Task: estimate the r²SCAN result for Sr2RhGa2 [C2/m].
Answer: width of hyperbolic range 0.00 eV and mean interband ε2 from 800 to 2500 nm 32

Task: estimate the r²SCAN result for Sc₄Pd₃Cu [P4/mmm].
Answer: permittivity at 633 nm (ε1) -4.9 and permittivity at 633 nm (ε2) 5.4